DFT results

Within HSE06 on r²SCAN geometries, an O atom (bonded to 2 In and 2 Zn at 1.89 to 2.64 Å) in amorphous indium gallium zinc oxide with an atomic ratio of In:Ga:Zn = 3:1:2 (non-defective cell, melt-quench realization 7) (remark: such values missed their lab check; a learned potential made the glass; the sign means little, as η is near 1) is found to have a ¹⁷O QCC (C_Q) of -1.40 MHz.

An interstitial F atom (F(i)) in alpha-quartz SiO2 (using elemental reference phases for the atomic chemical potentials) was studied in HSE (remark: a lower state may be missing; the guest may have taken a host atom's site; not checked against measurements), where its ΔEf(q = +1) with the Fermi energy at the VBM equals -0.47 eV.

Ta3B2 in No. 127 (r²SCAN geometry) was studied in HSE, where its G/A (ballistic) across (001) equals 0.598 ×10¹⁵ S/m², its G/A (ballistic) across (100) equals 0.439 ×10¹⁵ S/m², its G/A (ballistic) across (110) equals 0.431 ×10¹⁵ S/m², its G/A (ballistic) across (101) equals 0.549 ×10¹⁵ S/m² and its G/A (ballistic) across (111) equals 0.519 ×10¹⁵ S/m².

Within optB88-vdW//rev-vdW-DF2, CH3N(CH2)CH3 on W(110) (remark: the same calculation in rev-vdW-DF2 missed its lab check) is found to have a formation energy E_f with respect to gaseous CH4, NH3 and H2 of 1.32 eV.

An interstitial F atom (F(i)) in m-ZrO2 (overall spin moment 1 μB when the defect charge is 0, 0 μB when it is -1, metastable arrangement when it is -1) was studied in HISS (remark: such values missed their lab check), where its structural relaxation energy of the q = 0 state from the atomic positions of the q = -1 state equals 1.72 eV, its dimensionless Huang–Rhys coupling constant S for the defect relaxing in charge state 0 from its charge -1 geometry equals 48, its 1D effective phonon energy ħΩ, charge 0, 0/-1 CCD equals 32 meV, its structural relaxation energy of the q = -1 state from the atomic positions of the q = 0 state equals 1.95 eV, its dimensionless Huang–Rhys coupling constant S for the defect relaxing in charge state -1 from its charge 0 geometry equals 50 and its 1D effective phonon energy ħΩ, charge -1, 0/-1 CCD equals 36 meV.

An In atom (neighbours O at 2.07, 2.16, 2.17 and 2.19 Å; H at 1.85 Å; nearest metal In at 3.13 Å; 1.85 Å from the defect) at an O vacancy holding two H (charge 0; as two H on metals; the missing O was bonded to 3 In; nearest metals In at 2.0 Å, In at 2.2 Å, In at 2.5 Å, Zn at 2.6 Å and In at 3.6 Å) in amorphous indium gallium zinc oxide with an atomic ratio of In:Ga:Zn = 3:1:1 was studied in r²SCAN ΔSCF (remark: not checked against measurements; a learned potential made the glass), where its core-electron binding energy shift ΔCEBE of In 3d from the In mean in the defect-free film equals 0.45 eV.

Within LAK on r²SCAN geometries, Si3Ge (P-4m2) doped with aluminum to 3.8×10²⁰ cm⁻³ (3.12% of the germanium sites) (ordered alloy supercell, periodic charge-neutral doping, pristine r2SCAN lattice constants, SOC not included) (remark: not checked against measurements) is found to have an energy of the conduction valley at 0.33 of the way from Γ to Z relative to the band edge (undoped host) of 0.156 eV and a change on doping in the energy of the conduction valley at 0.33 of the way from Γ to Z relative to the band edge of -0.009 eV.

Cl-precovered Mo(110) (8.9 × 10¹⁴ Cl cm⁻²): H2* → 2 H* (periodic surface cell of 1.12 square nanometres) was studied in harmonic transition-state theory on RPBE//rev-vdW-DF2, where its log10 k_fwd (s⁻¹) at 200 °C equals 0.7, its log10 k_fwd (s⁻¹) at 300 °C equals 2.2, its log10 k_fwd (s⁻¹) at 400 °C equals 3.2 and its base-10 logarithm of the reaction probability per incident gas molecule at 300 °C, if not blocked by the layer equals -9.9.